Simulation summary

r2SCAN gives Co3Al4 (space group R-3m) a near-Fermi-level density of states (DOS, window half-width ≈ 0.2 eV) of 0.689 states/eV per atom.
BEEF-vdW gives the (10-11) surface plane of rhombohedral CuPt2 (space group R-3m) (11.6 Å thick film) a near-Fermi-level density of states (DOS, window half-width ≈ 0.2 eV) of 1.081 states/eV per atom.
PBEsol predicts that the (10-10) surface plane of rhombohedral CoIrLa6 (space group R-3) (5.9 Å thick film) has a near-Fermi-level density of states (DOS, window half-width ≈ 0.2 eV) of 1.139 states/eV per atom.
r2SCAN+SOC gives the (100) surface plane of tetragonal GaIr2Ti (space group I4/mmm) (4.1 Å thick film) a near-Fermi-level density of states (DOS, window half-width ≈ 0.2 eV) of 0.478 states/eV per atom.
HSE06 predicts that RhPt (space group I41/amd) has a near-Fermi-level density of states (DOS, window half-width ≈ 0.2 eV) of 1.128 states/eV per atom and a mean magnitude of the group velocity on the Fermi surface of 4.732 10⁵ m/s.
HSE06 predicts that the (110) surface plane of tetragonal Al4AuSc5 (space group P4/mmm) (9.5 Å thick film) has a near-Fermi-level density of states (DOS, window half-width ≈ 0.2 eV) of 0.483 states/eV per atom.
SOGGA gives tetragonal CrMo3Nb4 (space group P4/mmm) a near-Fermi-level density of states (DOS, window half-width ≈ 0.2 eV) of 0.706 states/eV per atom.
HISS gives the (010) surface of La5NS4 (space group R-3m) (7.9 Å film) a near-Fermi-level density of states (DOS, window half-width ≈ 0.2 eV) of 0.487 states/eV per atom.
HSE06 gives the (100) surface plane of β′-Cu4Ti (5.8 Å thick film) a near-Fermi-level density of states (DOS, window half-width ≈ 0.2 eV) of 0.632 states/eV per atom.
N12 gives the (010) surface plane of orthorhombic Mo3TaTi (space group Fmm2) (6.8 Å thick film) (remark: doubtful: the average over energy may be far from the value at the Fermi level itself, and can even change the other way) a near-Fermi-level density of states (DOS, window half-width ≈ 0.2 eV) of 1.207 states/eV per atom.
r2SCAN+SOC predicts that the (001) surface plane of orthorhombic Al8Ir2V (space group Immm) (5.5 Å thick film) has a near-Fermi-level density of states (DOS, window half-width ≈ 0.2 eV) of 0.621 states/eV per atom.
HSE06 predicts that cubic InTi3 (space group Pm-3m) has a near-Fermi-level density of states (DOS, window half-width ≈ 0.2 eV) of 0.796 states/eV per atom.
HSE06 gives a thin (100)-oriented layer of manganese aluminum (MnAl) (thickness ≈ 8 Å, indices referred to the ordered cell, Sn substituted for the outermost Al) a near-Fermi-level density of states (DOS, window half-width ≈ 0.2 eV) of 0.299 states/eV per atom, a near-E_F spin polarization of -18.78 % and a largest atomic spin magnetic moment of 3.848 Bohr magnetons.
r2SCAN gives the (001) surface of NiTi (space group Pnma) (10.1 Å film) a near-Fermi-level density of states (DOS, window half-width ≈ 0.2 eV) of 0.994 states/eV per atom.
LDA predicts that the (001) surface plane of tetragonal SnAg4Se5 (space group I4/m) (10.9 Å thick film) has a near-Fermi-level density of states (DOS, window half-width ≈ 0.2 eV) of 0.432 states/eV per atom.
r2SCAN+SOC gives the (10-11) surface plane of trigonal Ag2PtMg6 (space group P-3m1) (11.0 Å thick film) a near-Fermi-level density of states (DOS, window half-width ≈ 0.2 eV) of 0.412 states/eV per atom.
PBEsol predicts that a thin (101)-oriented layer of CoFe4Si (thickness ≈ 11 Å, indices referred to the ordered cell, Ni substituted for the outermost Fe) has a near-Fermi-level density of states (DOS, window half-width ≈ 0.2 eV) of 0.889 states/eV per atom, a near-E_F spin polarization of -37.27 % and a largest atomic spin magnetic moment of 2.650 Bohr magnetons.
PBEsol predicts that the (100) surface plane of tetragonal MnSc2Ge2 (space group P4/mbm) (13.0 Å thick film) (remark: not the ground state) has a near-Fermi-level density of states (DOS, window half-width ≈ 0.2 eV) of 0.921 states/eV per atom, a near-E_F spin polarization of -34.40 % and a largest atomic spin magnetic moment of 3.302 Bohr magnetons.
HISS predicts that hexagonal InNbTaC (space group P-6m2) has a near-Fermi-level density of states (DOS, window half-width ≈ 0.2 eV) of 0.330 states/eV per atom.
r2SCAN+SOC predicts that tetragonal Zr2ScMg (space group P4mm) has a near-Fermi-level density of states (DOS, window half-width ≈ 0.2 eV) of 1.142 states/eV per atom and a mean magnitude of the group velocity on the Fermi surface of 2.006 10⁵ m/s.
WC gives orthorhombic Sc3Se (space group Cmcm) a near-Fermi-level density of states (DOS, window half-width ≈ 0.2 eV) of 1.070 states/eV per atom.
PBEsol predicts that the (001) surface of Ti4VN4 (space group I4/m) (4.2 Å film) has a near-Fermi-level density of states (DOS, window half-width ≈ 0.2 eV) of 0.661 states/eV per atom.
GAM predicts that the (110) surface plane of cubic InZnAgPd (space group F-43m) (9.0 Å thick film) has a near-Fermi-level density of states (DOS, window half-width ≈ 0.2 eV) of 0.366 states/eV per atom.
HSE06 predicts that the (001) surface plane of monoclinic Nb5Ta6 (space group C2/m) (18.5 Å thick film) has a near-Fermi-level density of states (DOS, window half-width ≈ 0.2 eV) of 1.024 states/eV per atom.
PBEsol predicts that the (001) surface plane of orthorhombic MoW5V6 (space group Immm) (6.4 Å thick film) has a near-Fermi-level density of states (DOS, window half-width ≈ 0.2 eV) of 1.121 states/eV per atom.
HSE06 gives the (101) surface plane of tetragonal NbSiSb (space group P4/nmm) (9.9 Å thick film) a near-Fermi-level density of states (DOS, window half-width ≈ 0.2 eV) of 0.516 states/eV per atom.
HISS predicts that a thin (110)-oriented layer of Zn4Pd5Pt4 (thickness ≈ 14 Å, indices referred to the ordered cell, Au substituted for the outermost Pt) has a near-Fermi-level density of states (DOS, window half-width ≈ 0.2 eV) of 0.294 states/eV per atom.
GAM gives the (100) surface plane of orthorhombic tungsten diphosphide (4.7 Å thick film) (remark: doubtful) a near-Fermi-level density of states (DOS, window half-width ≈ 0.2 eV) of 0.640 states/eV per atom.
HSE12s predicts that the (10-11) surface plane of rhombohedral Ag6Pd7 (space group R-3m) (8.8 Å thick film) has a near-Fermi-level density of states (DOS, window half-width ≈ 0.2 eV) of 0.384 states/eV per atom.
vdW-DF3-opt2 gives the (110) surface plane of tetragonal Al3Ni2Ta (space group P4/mmm) (8.1 Å thick film) a near-Fermi-level density of states (DOS, window half-width ≈ 0.2 eV) of 0.609 states/eV per atom.
SG4 gives the (001) surface plane of orthorhombic Sn2AuPd8 (space group Immm) (12.0 Å thick film) a near-Fermi-level density of states (DOS, window half-width ≈ 0.2 eV) of 0.532 states/eV per atom.
r2SCAN predicts that the (110) surface of TiTa2 (space group I4/mmm) (11.6 Å film) has a near-Fermi-level density of states (DOS, window half-width ≈ 0.2 eV) of 1.530 states/eV per atom.